Simulation summary

compound; space group; functional; transverse sound velocity v_t of the polycrystalline aggregate [km/s]; θ_D from the mean sound velocity [K]
RhCdIn; Imma, orthorhombic; MACE-MPA-0 (machine-learned potential); 2.216; 263.2
Ra2MgCaSe4; P2/m, monoclinic; GGA-PBEsol; 1.972; 210.8
MnReGa2Si2; Imma; GGA-PBEsol; 3.854; 540.8
LiSrAs; P63/mmc; SOGGA11; 2.999; 339.7
RuPtCuAl; Pmmm, orthorhombic; HSE; 2.645; 372.9
PdNi2Zn; P4/mmm, tetragonal; GGA-PBEsol; 2.614; 380.8
CrFe2ZnN; P4/mmm; GGA-PBEsol; 4.091; 620.3
TiVTa2O8; Imm2; MACE-MPA-0 (machine-learned potential); 3.262; 479.5